DFT results

According to DFT (r2SCAN), PtAgZn2 in P4/mmm has an average interband ε₂ between 800 and 2500 nm of 22.

At the DFT (r2SCAN) level, the Hf-Cr-Co compound HfCrCo in Imma shows an average interband ε₂ between 800 and 2500 nm of 42.

According to DFT (r2SCAN), the strontium gallium germanide Sr$_{2}$Ga$_{5}$Ge$_{3}$ in P$\bar{4}$m2 has an average interband ε₂ between 800 and 2500 nm of 30.

At the DFT (r2SCAN) level, the magnesium rhodium antimonide MgRhSb in F$\bar{4}$3m shows an average interband ε₂ between 800 and 2500 nm of 13.

According to DFT (r2SCAN), the V-Ru-Ir compound V$_{2}$Ru$_{5}$Ir in Cm has an average interband ε₂ between 800 and 2500 nm of 74.

At the DFT (r2SCAN) level, Hf$_{3}$InC$_{2}$ MAX phase shows an average interband ε₂ between 800 and 2500 nm of 23.

At the DFT (r2SCAN) level, the neodymium chromium silicide NdCr$_{2}$Si$_{2}$ in I4/mmm shows an average interband ε₂ between 800 and 2500 nm of 19.

At the DFT (r2SCAN) level, PdAu6Al in Amm2 shows an average interband ε₂ between 800 and 2500 nm of 46.

According to DFT (r2SCAN), BaW2P2 in I4/mmm has an average interband ε₂ between 800 and 2500 nm of 11.

At the DFT (r2SCAN) level, the Ba-Pt-Au compound BaPt$_{2}$Au$_{4}$ in I4/mmm shows an average interband ε₂ between 800 and 2500 nm of 31.

At the DFT (r2SCAN) level, the zirconium niobium silicide ZrNb$_{2}$Si in Cmcm shows an average interband ε₂ between 800 and 2500 nm of 37.

According to DFT (r2SCAN), the hafnium rhodium germanide Hf$_{2}$RhGe$_{2}$ in P4/mbm has an average interband ε₂ between 800 and 2500 nm of 22.

According to DFT (r2SCAN), the gadolinium rhodium silicide GdRh$_{2}$Si$_{2}$ in I4/mmm has an average interband ε₂ between 800 and 2500 nm of 41.

According to DFT (r2SCAN), the neodymium iridium boride NdIr$_{3}$B$_{2}$ in P6/mmm has an average interband ε₂ between 800 and 2500 nm of 27.

At the DFT (r2SCAN) level, the tantalum silicide Ta$_{2}$Si in I4/mcm shows an average interband ε₂ between 800 and 2500 nm of 32.

At the DFT (r2SCAN) level, C14 Laves phase TmTc2 shows an average interband ε₂ between 800 and 2500 nm of 64.